With PBE, we obtain for the (0001) Al2Cu surface (P-3m1) (6.2 Å thick film) a work function φ of 4.35 eV. Calculations on substitutional Co on the Fe site in a sheet of H2FeO2 (1/7 substitution) with PBEsol (remark: doubtful: two programs disagree under PBEsol) yield a work function φ of 1.69 eV. When MoC (phase not stated) is measured, the work function is 3.8 eV. With LDA, we obtain for the (11-20) surface of gamma-MoC (P-6m2) (5.8 Å film) a work function φ of 4.57 eV. With PBEsol, we obtain for the (11-20) surface of Zr4AlPb (P-6m2) (5.0 Å film) a work function φ of 4.10 eV.